r2SCAN+rVV10 run on triclinic C₁₃H₉N₃O₆S₄ (P-1, no. 2) finished: formation energy = 0.01 eV per atom
r²SCAN run on Mg2Ag3Sn (P2/m) finished: resistivity times mean free path along worst axis = 22.7 ×10⁻¹⁶ Ω m²
HSE06 run on ScVO3 (R-3) finished: sizes of the largest moments within atomic spheres (V) = 1.56 μB
r²SCAN run on tetragonal AsGe₄Th₅ (I4/m, no. 87) finished: band centre from the Fermi level (filled shells, Ge 4p) = -1.71 eV, electrons per atom (filled shells, As 4s) = 1.5, band centre from the Fermi level (filled shells, As 4s) = -10.75 eV, electrons per atom (filled shells, As 4p) = 3.7, band centre from the Fermi level (filled shells, As 4p) = -2.86 eV
r2SCAN+rVV10 run on C10H12BrNO3 (P21) finished: gap slope with pressure = -152 meV/GPa, calculated gap slope with log volume = 1.75 eV, calculated least direct gap slope with log volume = 1.88 eV, hydrostatic bulk modulus = 11.5 GPa
r²SCAN run on orthorhombic B₆FeSc₂ (Pbam, no. 55) finished: magnetic moment = 0.00 μB per atom
r²SCAN run on FePd3Cu2 (P4/mmm) finished: field gradient Vzz (Fe) = 1.89 ×10²¹ V/m², field gradient's asymmetry (Fe) = 0.00, field gradient Vzz (Cu) = 1.00 ×10²¹ V/m², field gradient's asymmetry (Cu) = 0.00, quadrupole coupling size (Cu) = 5.33 MHz, highest NQR line (Cu) = 2.67 MHz
r²SCAN run on Rb2Hg(SeO3)2 (R-3m) finished: energy above hull = 10 meV/atom, cohesive energy = 3.39 eV/atom, density = 5.37 g/cm³, formation energy with spin-orbit coupling = -1.199 eV/atom
r²SCAN run on rhombohedral Th₃N₄ (thorium(IV) nitride) (R-3m, no. 166) finished: mean Bader charge (Th) = 2.39 e, mean Bader charge (N) = -1.79 e
r2SCAN+rVV10 run on rhombohedral AuIrTe₂ (R-3m, no. 166) finished: electron mass (in the ab plane) = 0.35 m_e, electron mass (along c) = 0.22 m_e
r2SCAN+rVV10 run on orthorhombic Cl₄In₂Pb (Pbam, no. 55) finished: calculated band gap = 2.45 eV
r²SCAN run on monoclinic Ca₂Li₃Se₆Ta (C2/m, no. 12) finished: field gradient Vzz (Ca) = -0.27 ×10²¹ V/m², field gradient's asymmetry (Ca) = 0.55, quadrupole coupling size (Ca) = 0.271 MHz, highest NQR line (Ca) = 0.056 MHz, field gradient Vzz (Ta) = -3.45 ×10²¹ V/m², field gradient's asymmetry (Ta) = 0.46